Calculated properties

cubic Mo (space group Im$\bar{3}$m), [010] step on the (100) surface, vicinal model: unreconstructed (501), single-height steps, terrace width = 7.8 Å by PBEsol -> drop in ledge energy per repeat length on geometry optimization 81 meV, additional missing neighbours per period along the step compared with the terraces (within 3.25 Å) 1, repeat distance along the step 3.13 Å, h$_{step}$ 1.56 Å
non-crystalline InGaZnO$_{4}$, In atom (bonded to 5 O; to 6 O without the defect; 2.25 Å from the defect) at an O vacancy (charge +2; the missing O was bonded to 3 In and 1 Ga; nearest metals Ga at 2.1 Å, In at 2.3 Å, In at 2.4 Å, In at 2.5 Å and Zn at 3.1 Å) by r2SCAN (remark: such values missed their lab check, which had only other elements; a learned potential made the glass; includes a lasting rearrangement of the glass) -> C_Q (e²qQ/h) of ¹¹⁵In -178 MHz, asymmetry parameter of the nuclear quadrupole interaction 0.63
amorphous SiO2 with 4.1 OH per nm², carrying the product of O-H* + Ru(dmpd)2 → O-Ru(dmpd)* + Hdmpd, reaction Ru(dmpd)* + H2 → RuH* + Hdmpd, 1.45 nm² cell, gas at 10 Pa by transition-state theory on ωB97M-V//r²SCAN+rVV10 (remark: not checked against measurements; a spin crossing wasn't calculated; one patch of a glass that a learned potential made; the precursor's own reaction is doubtful; the product can fall back, so it assumes a further step that takes 1 s; the slab has a lower form) -> base-10 logarithm of the per-site net rate in s⁻¹ at 150 °C, assuming no competing reactions -7.1, base-10 logarithm of the per-site net rate in s⁻¹ at 250 °C, assuming no competing reactions -7.8, base-10 logarithm of the per-site net rate in s⁻¹ at 350 °C, assuming no competing reactions -6.5, base-10 logarithm of the per-site net rate in s⁻¹ at 450 °C, assuming no competing reactions -4.3
polar orthorhombic HfO$_{2}$ (space group Pca2$_{1}$), oxygen vacancy, charge -1, spin 1/2, on the O site with 4 Hf at a mean 2.18 Å, about C1 symmetry, nucleus: Hf with 6 O at 2.04 to 2.23 Å, 3.38 Å from the atom with the most spin by DD-PBE0 on HSE06 geometries (remark: hardly checked against measurements for such a metal; the electron may be partly the host's own; the orbital term is left out, and may be large; the isotropic part lacks core polarization) -> ¹⁷⁷Hf Fermi contact hyperfine interaction 71.7 MHz, dipolar ¹⁷⁷Hf hyperfine coupling constant T (A∥ = a$_{iso}$ + 2T) 5.53 MHz
wurtzite Al$_{0.75}$Sc$_{0.25}$N in which Hf replaces 2.08% of the cations and C replaces 2.08% of the anions, unstressed, disorder represented by a single Al$_{35}$Sc$_{12}$HfCN$_{47}$ quasirandom cell by PBEsol (remark: the same calculation in r2SCAN+rVV10 missed its lab check) -> k_t² 20.6 %
clean ruthenium (0001) surface, reaction Ru(PhEt)(Et-chd) → Ru(PhEt)* + Et-chd* (Ru(PhEt)(Et-chd) = (1-ethyl-1,4-cyclohexadiene)(ethylbenzene)ruthenium) at a full inhibitor layer of 3-hexyne (bound by hexyne → C6H9* + ½ H2; 3.2 per nm²), lateral cell area: 1.57 nm² by optB88-vdW//r²SCAN+rVV10 (remark: not checked against measurements; a structure isn't fully relaxed; from a constrained structure, not a true saddle; its electronic state is in doubt; the inhibitors move aside, over an unknown barrier) -> transition-state energy referenced to the reactants at infinite separation 7.13 eV, E$_{TS}$ − E$_{IS}$, with the adsorbed state as initial state (IS) 8.09 eV, change in transition-state energy on inhibition, inhibited minus uninhibited, most favourable site on each surface 8.95 eV
wurtzite AlN alloyed with Ca and Hf at 16.7% and 16.7% of the cation sites, respectively, (0001) film, equibiaxial strain -1%, one SQS realization, cell contents Al$_{32}$Ca$_{8}$Hf$_{8}$N$_{48}$ by LDA (remark: not checked against measurements) -> longitudinal bulk acoustic wave velocity along the c axis, open circuit 7.34 km s⁻¹
Cu adatom at a close-packed step on Cu(100) with W at alternate step-edge sites by PBEsol (remark: the same calculation in r2SCAN+rVV10 missed its lab check on barriers; the added element's arrangement is assumed) -> upper-terrace diffusion barrier (hopping) 0.671 eV, diffusion barrier for hopping along the lower step edge 0.258 eV, step-descent barrier by hopping, from the upper step edge 0.667 eV, Ehrlich-Schwoebel (ES) barrier, hopping mechanism, as descent saddle minus terrace saddle -0.344 eV, exchange barrier for interlayer transport down the step, measured from the upper-edge site 0.268 eV, Ehrlich–Schwöbel barrier via atomic exchange (saddle-point energy at the step minus that on the terrace) -0.743 eV
polar orthorhombic ZrO$_{2}$, fluorine on the oxygen site, site 4a, local environment Zr: 3, O: 1, mean bond length at the site 2.23 Å by r²SCAN with HSE06 band edges + a polaron self-interaction correction (remark: the host's gap may be too narrow; this method missed its lab check) -> charge-state transition level (+/0) referenced to the VBM 4.92 eV, charge-state transition level (+/0) under the CBM 0.58 eV
amorphous Al$_{2}$O$_{3}$ surface with an OH density of 7.2 nm⁻², MoO2Cl2 adsorbed on a full inhibitor layer of ethanol (bound by EtOH + OH* → C2H5O* + H2O; 5.4 per nm²), lateral cell area: 1.11 nm² by ωB97M-V//r²SCAN+rVV10 (remark: not checked against measurements; one patch of a glass that a learned potential made; the slab has a lower form) -> adsorption energy for molecular (undissociated) adsorption, negative if favourable -0.99 eV
N on O's site in amorphous Ga2O3, at an O site originally bonded to Ga at 1.86 Å, Ga at 1.90 Å, Ga at 1.92 Å by DD-PBE0 (remark: a learned potential made the glass; not checked against measurements, and a related check on crystals missed; a single hole may be bound too weakly; one site in one model) -> defect correlation energy U_eff -0.16 eV
amorphous In-Ga-Zn oxide (In:Ga:Zn = 3:1:2), O atom (bonded to 1 In, 1 Ga and 1 Zn; 3.26 Å from the defect) at an O vacancy (charge 0; the missing O was bonded to 4 In; nearest metals In at 1.7 Å, In at 2.1 Å, In at 2.2 Å, In at 2.4 Å and Ga at 3.4 Å) by HSE06 on r²SCAN geometries (remark: such values missed their lab check; a learned potential made the glass; includes a lasting rearrangement of the glass; the sign means little, as η is near 1) -> NQCC C_Q for ¹⁷O 2.77 MHz